DFT results

Within rev-vdW-DF2, CH$_{2}$CHCHCHCHCHCC(ads) on Cu(111) is found to have a shortest bond from adsorbate C to surface Cu of 1.95 Å and a longest C-C bond length within the adsorbate of 1.44 Å.